DFT results

compound	theory	remark	result
junction between β-Ga1.25Al0.75O3 and β-Ga0.5Al1.5O3, strained to β-Ga1.25Al0.75O3 (010)	a dielectric-dependent hybrid + SOC	-	conduction-band edge of β-Ga0.5Al1.5O3 above that of β-Ga1.25Al0.75O3 0.731 eV; calculated band gap E_g of β-Ga1.25Al0.75O3 5.973 eV; calculated band gap E_g of β-Ga0.5Al1.5O3 6.861 eV
ErAs contact to AlN(10-10)	r2SCAN with HSE06 band edges	this method failed its lab check; 4f levels left out	φ_Bn 2.65 eV; φ_Bp 2.96 eV
CoAl(110) (Pm-3m) on a LaB6(111) (Pm-3m) substrate	r2SCAN+rVV10	-	work per unit area to separate the interface into two free surfaces 2.28 J/m^2; smallest cross-interface atomic separation 2.04 Å; ΔΦ (CoAl relative to LaB6) 1.04 eV
Os(0001) on top of rock salt-structured KCl(001)	r2SCAN+rVV10	this method failed a lab check: a work of adhesion's change between two substrates	reversible work per unit area to separate the interface into two free surfaces 0.43 J/m^2; work of adhesion (capped at twice the metal surface energy) 0.43 J/m^2; Young's contact angle 152 °